First-principles data

Zr₄ZnInC₂(112̄0) (P6̄m2, no. 187), d_slab = 5.0 Å
functional: r2SCAN+D3(BJ)
surface formation energy: 2.22 J m⁻²

Pt₅PdGe₂Si(010) (Amm2, no. 38), d_slab = 22.8 Å
functional: r2SCAN-L
remark: doubtful: it includes the strain energy of another functional's geometry
surface formation energy: 1.14 J m⁻²

ordered In₀.₆Al₀.₄P₀.₈As₀.₂(010) (Imm2, no. 44), d_slab = 8.1 Å
functional: PET-OMat-S (machine-learned potential)
surface formation energy: 0.66 J m⁻²

Rh₄Ni(0001) (R3̄m, no. 166), d_slab = 10.7 Å
functional: MACE-MPA-0 (machine-learned potential)
surface formation energy: 2.05 J m⁻²

BaAl₂Te₄(101) (P4/nbm, no. 125), d_slab = 13.1 Å
functional: HSE06
surface formation energy: 0.44 J m⁻²

Nb (Cccm), (001) surface, 21.6 Å film
functional: r2SCAN
surface formation energy: 2.04 J m⁻²
measured: Nb (Im-3m): mean surface energy 2.21 J/m² (at melting point, in vacuum, zero creep)

Mn₂Ge(101̄0) (P6₃/mmc, no. 194), d_slab = 14.2 Å
functional: SevenNet-0 (machine-learned potential)
surface formation energy: 1.45 J m⁻²

YPdAs(112̄0) (P6₃mc, no. 186), d_slab = 8.6 Å
functional: SevenNet-0 (machine-learned potential)
surface formation energy: 1.05 J m⁻²

ordered Cd₀.₆Zn₀.₄Se₀.₂Te₀.₈(112̄0) (R3m, no. 160), d_slab = 6.6 Å
functional: r2SCAN
surface formation energy: 0.30 J m⁻²

ordered K₀.₅Li₀.₅CuCl₂(010) (I222, no. 23), d_slab = 11.0 Å
functional: r2SCAN
surface formation energy: 0.13 J m⁻²

HfVGa(100) (P4/nmm, no. 129), d_slab = 7.4 Å
functional: PET-MAD-S 1.6 (machine-learned potential)
surface formation energy: 2.41 J m⁻²

manganese aluminum(101) (I4₁/amd, no. 141), d_slab = 6.6 Å
functional: PET-OMat-S (machine-learned potential)
surface formation energy: 2.09 J m⁻²

Zn5Se2Te3 (Imm2), (100) surface, 6.3 Å film
functional: LDA
remark: doubtful: it includes the strain energy of another functional's geometry
surface formation energy: 0.53 J m⁻²

Zr₄CuC₂N(112̄0) (R3̄m, no. 166), d_slab = 4.9 Å
functional: SOGGA
remark: doubtful: it includes the strain energy of another functional's geometry
surface formation energy: 2.71 J m⁻²

ordered Hf₂Ge₀.₅Si₀.₅(100) (I422, no. 97), d_slab = 6.5 Å
functional: PET-OMat-S (machine-learned potential)
surface formation energy: 2.28 J m⁻²

CuAl₂AsSe₂(100) (I4̄m2, no. 119), d_slab = 5.9 Å
functional: vdW-DF2
remark: doubtful: it includes the strain energy of another functional's geometry
surface formation energy: 0.63 J m⁻²